| Crystal | Symmetry | System | Theory | Remark | Result |
|---|---|---|---|---|---|
| reaction Al(iPr-amd)I* → Al(iPr-amd)* + I* on Al/Co-terminated CoAl(110) | - | iPr-amd: N,N'-diisopropylacetamidinate | harmonic transition-state theory on r2SCAN+rVV10//rev-vdW-DF2 | the same calculation in rev-vdW-DF2 missed its lab check on barriers; the slab's lower magnetic state isn't used | log10 of the backward rate constant in s⁻¹ (300 °C, per site at unit coverages) 7.5 |
| diamond cubic silicon | Fd-3m | Si_i-Sb_Si complex, charge 0, spin 1/2, about Cs symmetry, nucleus: Si with 4 Si at 2.35 to 2.41 Å, 3.21 Å from the atom with the most spin, mean of 2 alike | r2SCAN on HSE06 geometries | - | net spin on the atom (in its Voronoi cell) 0.027 electrons |
| the reaction AlO* → Al* + O* on Mo(110) | - | - | harmonic transition-state theory on RPBE//rev-vdW-DF2 | the saddle has no imaginary mode on a rigid slab | log10 of the forward rate constant in s⁻¹ (200 °C) 11.1; log10 of the forward rate constant in s⁻¹ (300 °C) 11.4; log10 of the forward rate constant in s⁻¹ (400 °C) 11.6; log10 of the backward rate constant in s⁻¹ (300 °C, per site at unit coverages) 8.4 |
| *CHNHCHC → *CCHNHC + *H over Ni(111) | - | - | RPBE//rev-vdW-DF2 | not checked against measurements | reaction energy (each species adsorbed separately) -0.28 eV |
| bare bixbyite In2O3(111) | - | Cl atom (in Cl3Hf; bonded to Hf; Cl-Hf 2.37 Å) of the adsorbed product of the step HfCl4 → HfCl3* + Cl*, coverage 0.56 per nm² | PBEsol ΔSCF on r2SCAN+rVV10 geometries | its lab check passed, but had no case like this; the product may have lower forms | core-level Cl 2p3/2 binding energy (from the vacuum level of the adsorbate-free surface, calibrated to one measured line) 203.13 eV |
| the reaction CH2NC* → CH2* + CN* on Ru/Si-terminated CsCl-type RuSi(110) | - | - | harmonic transition-state theory on optB88-vdW//rev-vdW-DF2 | the same calculation in rev-vdW-DF2 missed its lab check on barriers | log10 of the forward rate constant in s⁻¹ (200 °C) 5.0; log10 of the forward rate constant in s⁻¹ (300 °C) 6.5; log10 of the forward rate constant in s⁻¹ (400 °C) 7.6; log10 of the backward rate constant in s⁻¹ (300 °C, per site at unit coverages) 7.5 |
| N absorbed interstitially just under the (100) surface of Ir | - | N: 1.7 at./nm², strongest-binding site 2.15–4.3 Å deep | r2SCAN+rVV10 on rescaled rev-vdW-DF2 geometries | the same calculation in rev-vdW-DF2 missed its lab check on pure metals; the real surface reconstructs, unlike this one | absorption energy (N taken from gaseous NH3 minus 3/2 H2, negative if exothermic) 3.81 eV; energy relative to N on the surface 3.07 eV |
| OH-terminated anatase TiO2(001) (4.7 terminal OH nm⁻²) | - | Ti atom (in C4H13N2OTi; bonded to 2 N and O, and to 2 O of the surface) of the adsorbed product of the step O-Ti(NMe2)3* + H2O → O-Ti(NMe2)2(OH)* + HNMe2 (earlier: Ti(NMe2)4 binds at O-H and loses NMe2 as HNMe2), surface coverage 0.78 nm⁻² | HSE06 ΔSCF on r2SCAN+rVV10 geometries | its lab check passed, but had no case like this; the real surface's full reconstruction is left out; its calibration, in a metal, may not carry over; the product may have lower forms; less sure for a transition metal in a compound | core-level Ti 2p3/2 binding energy (from the vacuum level of the adsorbate-free surface, calibrated to one measured line) 461.75 eV |
| non-crystalline Ga-Zn oxide of metal composition Ga:Zn = 1:1 | - | Zn atom (neighbours O at 1.88, 1.94, 1.99 and 2.17 Å; nearest metal Zn at 2.91 Å; 2.65 Å from the defect) at an O vacancy (charge +2; the missing O was bonded to 2 Ga and 1 Zn; nearest metals Zn at 2.7 Å, Ga at 2.7 Å, Ga at 3.1 Å, Zn at 3.7 Å and Ga at 3.8 Å) | HSE06 on r2SCAN geometries | such values missed their lab check; a learned potential made the glass | quadrupole coupling C_Q of ⁶⁷Zn 28.9 MHz; field-gradient asymmetry η 0.55 |
| gaseous CoCp(CNMe)⁻ | - | doublet, anion of: (cyclopentadienyl)(methyl isocyanide)cobalt | ωB97X-D3(BJ) | - | zero-point energy 3.500 eV |
| the gas-phase dissociative electron attachment e⁻ + MoCl3(NCMe)2 → MoCl2(NCMe)2 + Cl⁻ | - | NCMe: acetonitrile | B2GP-PLYP-D3(BJ)//ωB97X-D3(BJ) | not checked against measurements | thermochemical threshold energy at 0 K -0.05 eV |
| gaseous AlMe2(NMe2) | - | name: (dimethylamido)dimethylaluminium | r2SCAN-D4//ωB97X-D3(BJ) | not checked against measurements; the ion is at best metastable | adiabatic electron affinity -0.06 eV; anion vertical detachment energy 0.55 eV |
| B adatom on the Al-terminated (110) surface of γ-TiAl | - | - | r2SCAN+rVV10//rev-vdW-DF2 | the same calculation in rev-vdW-DF2 missed its lab check; the slab's lower magnetic state isn't used | formation energy (against BH3(g) and H2(g)) -0.41 eV |
| bare Co(0001) | - | ordered monolayer of the phosphonic acid C11H25O3P (R-PO(OH)2 → RPO3H* + ½ H2, R = undecyl), 3.81 molecules per nm², 1 per cell | r2SCAN+rVV10 on rev-vdW-DF2 geometries | this kind of calculation missed its lab check; such changes were mostly too negative | change in work function on coating -1.59 eV |
| gas-phase reaction SiCl3(NHiPr) → SiHCl3 + HN=CMe2 | - | - | r2SCAN-D4//PBE0-D3(BJ) | not checked against measurements | activation enthalpy at 298 K (one step) 260.9 kJ/mol |
| Ni2AuSn4 | R-3m | relaxed using the r2SCAN functional | r2SCAN+SOC | - | mean Fermi velocity 8.73 ×10⁵ m/s |
| AlCpCl2 adsorbed on Al-terminated Al3Ta(110) | - | - | detailed balance with unit sticking on r2SCAN+rVV10//rev-vdW-DF2 | the same calculation in rev-vdW-DF2 missed its lab check on binding energies | log10 of the desorption rate constant in s⁻¹ (200 °C) -7.7; log10 of the desorption rate constant in s⁻¹ (300 °C) -3.3; log10 of the desorption rate constant in s⁻¹ (400 °C) -0.2 |
| the aqueous reaction H3PO4 + Ga(OH)2(OGaF(OH)(H2O))(H2O) → P(O)(OH)2(OGaF(OH)(H2O)) + Ga(OH)3(H2O) | - | undissociated molecules at 1 mol/L in pure water, no explicit solvent | DLPNO-CCSD(T)/CBS//B3LYP-D4 plus ωB97M-V/SMD solvation | checked against only a few measurements | Gibbs energy of reaction at 25 °C -0.5 kJ/mol |
| clean (100)-oriented TiN surface | - | inhibitor layer of pentanenitrile (bound by BuCN → C5H8N* + ½ H2), 1.78 nm² supercell | RPBE//r2SCAN+rVV10 | r2SCAN+rVV10 missed its lab check on layers' densities and losses | reaction energy per added molecule (from 0 to 0.6 per nm²) 0.27 eV; reaction energy per added molecule (from 0.6 to 1.1 per nm²) 0.17 eV; reaction energy per added molecule (from 1.1 to 1.7 per nm²) 0.40 eV; reaction energy per added molecule (from 1.7 to 2.2 per nm²) 0.43 eV; reaction energy per added molecule (from 2.2 to 2.8 per nm²) 0.47 eV; reaction energy per added molecule (from 2.8 to 3.4 per nm²) 0.96 eV |
| trigonal LN | - | C_i defect | r²SCAN | this charge state isn't settled | distance from the C atom to its nearest neighbour, O (charge +4) 1.28 Å; distance from the C atom to its nearest neighbour, O (charge +3) 1.30 Å; distance from the C atom to its nearest neighbour, O (charge +2) 1.42 Å; distance from the C atom to its nearest neighbour, O (charge 0) 1.38 Å |
| HF adsorbed on bare tetragonal SrTiO3(001) with TiO2 termination | - | coverage 0.83 per nm², reacted: split into F (on Ti) and H (on O), 1 F-H bond opened | rev-vdW-DF2//r2SCAN+rVV10 | not checked against measurements; the real surface's reconstruction is left out; other products may be lower | reactive adsorption energy from the gas (negative if exothermic) -1.85 eV |
| bare Ru(0001) | - | C atom (in CH3In; bonded to 3 H and In) of reacted InMe3 (split into CH3In (on Ru) and 2 × CH3 (on Ru)), coverage 0.99 per nm² | r2SCAN ΔSCF on r2SCAN+rVV10 geometries | its lab check passed, but had no case like this; other products may be lower; the hole is probably overscreened in this small cell; a charge-transfer final state, so the main line may lie higher | core-level C 1s binding energy (from the Fermi level, calibrated to one measured line) 283.70 eV |
| F⁻-induced In–N bond scission in the InN model cluster In(OH)F(H2O)-NHIn(OH)2(H2O) in water | - | 3 added explicit waters, c(etchant) = 1 mol/L, via initial addition of the new group to the metal | PBE0-D3(BJ)/SMD//B3LYP-D4 | this method missed its lab check; includes the metal's uptake of water; the metal may hold too few waters; forms with a further bridge, which can be much lower, were left out | Gibbs energy of the reactant complex relative to the separated reactants (25 °C) -10.0 kJ/mol; Gibbs energy of the first transition state relative to the separated reactants (In-F forms, 25 °C) 21.2 kJ/mol; Gibbs energy of the intermediate relative to the separated reactants (with the bond whole and a new group other than water on the metal, 25 °C) -14.8 kJ/mol; Gibbs energy of the second transition state relative to the separated reactants (In-N breaks, 25 °C) 47.3 kJ/mol; Gibbs energy of the product complex relative to the separated reactants (25 °C) -19.2 kJ/mol |
| hafnium disilicide (HfSi2) | Cmcm | exchange of a host Hf atom with a neighboring Hf vacancy, d = 3.66 Å, Δ(x, y, z) = (-1, 0, 0) in fractional coordinates | RPBE + a wind-force scattering model | the same calculation in r2SCAN missed its lab check; another atom leaves its site on the way; its sign is often wrong in transition metals | electron-wind coefficient K, the wind's effective charge times the resistivity (negative if pushed along the electron flow) (current along the jump) -208 μΩ cm |